DFT results

compound	space group	method	remark	net magnetic moment [μB per atom]
SrPbSiO5	C2/c, #15	r2SCAN	-	0.00
Sr7AgPd8F48	P-1, #2	r2SCAN	the magnetic order is undecided	0.02
W5Ni2Rh2Ir7	Pm, #6	r2SCAN	-	0.00
AlTe	P21/c, #14	r2SCAN+rVV10	-	0.00
Ca5Pb2O8	Immm, #71	r2SCAN	-	0.00
Zr2SiAs3	P-4m2, #115	r2SCAN+rVV10	-	0.00
KSc4O2N3	R-3m, #166	r2SCAN+rVV10	-	0.00
SrV5As4O17	P4, #75	r2SCAN+U	the magnetic order is undecided	0.04
CaSmPt2	Amm2, #38	r2SCAN	4f moments left out	0.00
KLa3Te4	P63/mmc, #194	r2SCAN+rVV10	-	0.00
Ti6Ta3Au4C6	R-3m, #166	r2SCAN	-	0.00
CsPd2As2	I4/mmm, #139	r2SCAN	-	0.00
CaCu2SiS4	I-42m, #121	r2SCAN+rVV10	-	0.00
Cu6Se3S	Cmm2, #35	r2SCAN	the magnetic order is undecided	0.11
Mn2FeAl3	P4/mmm	r2SCAN	-	0.50
BiHf7O16	P1, #1	r2SCAN	-	0.00
MgZn2O3	P61, #169	r2SCAN	-	0.00
Li2Ni5O6	R-3m, #166	r2SCAN+U+rVV10	the magnetic order is undecided	0.00
Ba2Sr2Ti2Nb4O13	Fmm2, #42	r2SCAN	-	0.00
Hg2ZnGeTe4	I-42m	r2SCAN+rVV10	-	0.00
Zr3Ta6C7	P-31m, #162	PBEsol	-	0.00
Pr4Ru3Rh12Hg9B8	C2/m, #12	r2SCAN	4f moments left out	0.00
CsGd2Ru8Si4As4	P4/mmm	r2SCAN	the magnetic order is undecided	0.00
MnU4N8	I4/mmm, #139	r2SCAN	-	0.15